Ca₄P₂O(001) (I4/mmm)/Ga₃PO₇(112̄0) (R3m) junction by r2SCAN+rVV10 -> interface dipole -0.41 eV
R3m BaTiO3(11-20) on P41212 MgAs4(100) by r2SCAN+rVV10 -> interface dipole -0.46 eV
La₃TaO₇(001) (Cmcm)/La₂Hf₂O₇(110) (Fd3̄m) junction by r2SCAN+rVV10 -> interface dipole -0.54 eV
Ge₄As₂Te₇(0001) (R3̄m)/BaTiF₆(112̄0) (R3̄m) junction by r2SCAN+rVV10 -> interface dipole -0.10 eV
Im-3m Mo(110) on Im-3 IrSb3(110) by r2SCAN+rVV10 -> interface dipole 0.16 eV
PdS₂/HfS₂ bilayer by r2SCAN+rVV10 -> interface dipole -0.059 eV
Pd₇Se₄(010) (P2₁2₁2)/TiO₂(101) (I4₁/amd) junction by r2SCAN+rVV10 -> interface dipole -0.06 eV
PbI₂/ZrNBr bilayer by r2SCAN+rVV10 -> interface dipole 0.014 eV
K₂SiF₆(111) (Fm3̄m)/Sb₂TeSe₂(0001) (R3m) junction by r2SCAN+rVV10 -> interface dipole -0.34 eV
Ca₂PI(0001) (R3̄m)/InN(0001)A (P6₃mc) junction by r2SCAN+rVV10 -> interface dipole 0.32 eV
SnO(001) (P4/nmm)/PbSe(100) (Fm3̄m) junction by r2SCAN+rVV10 -> interface dipole -0.11 eV
Ni₃Sn₄(100) (C2/m)/Bi₂Al₄O₉(001) (Pbam) junction by r2SCAN+rVV10 -> interface dipole 1.08 eV
Sn(101) (I4₁/amd)/AgScSe₂(101̄0) (P3̄m1) junction by r2SCAN+rVV10 -> interface dipole -1.37 eV
SnO(001) (P4/nmm)/InP(100) (F4̄3m) junction by r2SCAN+rVV10 -> interface dipole -0.72 eV
I-42d CdSnP2(101) on I-42d CdSiAs2(101) by r2SCAN+rVV10 -> interface dipole -0.28 eV
Ge₄As₂Te₇(0001) (R3̄m)/YScO₃(110) (Pnma) junction by r2SCAN+rVV10 -> interface dipole 0.64 eV